Simulation summary

We ran LAK on r²SCAN geometries on a Zn atom (bonded to 4 O; to 5 O without the defect; 2.73 Å from the defect) at an O vacancy (charge 0; the missing O was bonded to 1 In, 1 Ga and 1 Zn; nearest metals In at 1.4 Å, Zn at 1.9 Å, Zn at 2.7 Å, Ga at 3.1 Å and In at 3.4 Å) in a-In–Ga–Zn–O with cation ratio In:Ga:Zn = 4:2:3 (remark: such values missed their lab check; a learned potential made the glass) and found that its C_Q(⁶⁷Zn) is 40.9 MHz.
When a Zn atom (bonded to 4 O; 3.77 Å from the defect) at interstitial H (charge -1; as a hydroxyl; nearest metals Ga at 2.4 Å, Zn at 2.5 Å, Zn at 2.9 Å, Zn at 2.9 Å and Ga at 3.1 Å) in a-InGaZnO4 obtained at a quenching rate of 3 K ps⁻¹ is calculated with DFT-r2SCAN (remark: such values missed their lab check; a learned potential made the glass; metals trap two of the electrons, and in HSE06 such forms are almost never as stable as charge +1), the C_Q(⁶⁷Zn) is -23.7 MHz and the electric-field-gradient (EFG) asymmetry η is 0.79.
When a Zn atom (bonded to 4 O; to 5 O without the defect; 3.51 Å from the defect) at an O vacancy holding one H (charge -1; as H on metal; the missing O was bonded to 1 Ga and 3 Zn; nearest metals Zn at 1.4 Å, Zn at 1.4 Å, Zn at 1.6 Å, Zn at 3.4 Å and Zn at 3.4 Å) in a-In–Ga–Zn–O with cation ratio In:Ga:Zn = 1:3:6 is calculated with DFT-r2SCAN (remark: such values missed their lab check; a learned potential made the glass; metals trap two of the electrons, and in HSE06 such forms are almost never as stable as charge +1), the C_Q(⁶⁷Zn) is -26.4 MHz and the electric-field-gradient (EFG) asymmetry η is 0.70.
When a Zn atom (bonded to 4 O at 1.92 to 2.12 Å) in amorphous Ga-Zn oxide (Ga:Zn = 1:2) (defect-free, quenched sample 1) is calculated with LAK on r²SCAN geometries (remark: such values missed their lab check; a learned potential made the glass), the C_Q(⁶⁷Zn) is -20.2 MHz.